{"compound": "tetragonal LiYO2", "space_group": "I41/amd, No. 141", "method": "r2SCAN+D3(BJ)-ATM", "wavenumber of the lowest-lying optical phonon at the Brillouin zone centre (negative if imaginary) [cm⁻¹]": -34.31, "mean high-frequency relative permittivity": 3.539, "n_avg (long-wavelength limit, mean over directions)": 1.881, "signed birefringence (nε − nω)": 0.012}
{"compound": "rhombohedral CaGeIn4O8", "space_group": "R3m, No. 160", "method": "SevenNet-0 (machine-learned potential)", "wavenumber of the lowest-lying optical phonon at the Brillouin zone centre (negative if imaginary) [cm⁻¹]": 76.95}
{"compound": "hexagonal Zn3SiAl", "space_group": "P63mc, No. 186", "method": "PET-OMat-S (machine-learned potential)", "remark": "doubtful: it relaxed to a cell whose proportions differ from the given one's by over 8%", "wavenumber of the lowest-lying optical phonon at the Brillouin zone centre (negative if imaginary) [cm⁻¹]": 11.60}
{"compound": "monoclinic Mg2ZnI6", "space_group": "C2/m, No. 12", "method": "rVV10", "wavenumber of the lowest-lying optical phonon at the Brillouin zone centre (negative if imaginary) [cm⁻¹]": 36.86}
{"compound": "tetragonal SnCd3Te4", "space_group": "I-42m, No. 121", "method": "PBEsol", "wavenumber of the lowest-lying optical phonon at the Brillouin zone centre (negative if imaginary) [cm⁻¹]": 25.22, "mean high-frequency relative permittivity": 9.755, "n_avg (long-wavelength limit, mean over directions)": 3.123}
{"compound": "hexagonal TiWCAs", "space_group": "P-6m2, No. 187", "method": "PET-OMat-S (machine-learned potential)", "wavenumber of the lowest-lying optical phonon at the Brillouin zone centre (negative if imaginary) [cm⁻¹]": 76.53}
{"compound": "Bi-I", "method": "LDA", "wavenumber of the lowest-lying optical phonon at the Brillouin zone centre (negative if imaginary) [cm⁻¹]": 63.18}
{"compound": "trigonal CaLaAl2Si2", "space_group": "P-3m1, No. 164", "method": "PBEsol", "wavenumber of the lowest-lying optical phonon at the Brillouin zone centre (negative if imaginary) [cm⁻¹]": 77.32, "phonon resistivity ρph perpendicular to c at room temperature [μΩ·cm]": 44.31, "c-axis electron-phonon resistivity at room temperature [μΩ·cm]": 74.41, "electron-phonon coupling strength λ": 0.583, "electronic mean free path at room temperature [nm]": 4.318}